Calculated properties

Compound; Symmetry; Case; Method; Remark; Result
HfSnO4; I41md; -; HSE06@PBE; -; "calculated widest gap near the Fermi level 4.086 eV; calculated gap between filled and empty levels 4.086 eV"
monoclinic Ga₂ScAs₃; Cm; -; GGA-PBE; -; "density 4.430 g/cm³; mean distance to the nearest neighbour 2.518 Å; lattice constant a 15.47 Å; lattice constant b 4.128 Å; lattice constant c 10.01 Å; β of the conventional cell 106.4 °"
rhombohedral yttrium orthoaluminate; R3̄c; (112̄0) face, film thickness 10.5 Å; GGA-PBEsol; -; electron affinity 2.5 eV
As2S3; P-1; sheet, 2 layers; r2SCAN+D3(BJ); doubtful: it includes the strain energy of another functional's geometry; cleavage energy 0.3 J/m²
SnSi4Ge5; Imm2; neutral Sn-on-Ge antisite (site 1 of 5), 30-atom cell; HSE06; -; "calculated widest gap near the Fermi level 0.686 eV; calculated gap between filled and empty levels 0.686 eV"
tetragonal Si₄C₃Ge; P4̄m2; neutral carbon-on-silicon antisite (next to 2 C), 32-atom host supercell; GGA-PBEsol; -; largest shift of a host atom 0.494 Å
orthorhombic perovskite strontium hafnate; Pnma; neutral strontium vacancy, 40-atom host supercell; r²SCAN; -; "mean outward shift of the defect site's first shell of neighbours 0.192 Å; largest shift of a host atom 0.356 Å"
trigonal Ge₂SbAuTe₅; P3m1; -; PET-OMAD-S (machine-learned potential); -; "elastic constant C11 63.07 GPa; elastic constant C12 64.92 GPa; elastic constant C13 48.72 GPa; elastic constant C33 77.75 GPa; elastic constant C44 -21.34 GPa"